{"formula": "TaNb2P3(11-20) surface", "sg": "P-6m2, No. 187", "case": "8.3 Å thick film", "xc": "PBE", "mean distance to the nearest neighbour [Å]": 2.494, "distance between the film's outermost nuclei [Å]": 6.716, "shortest distance between two atoms [Å]": 2.454}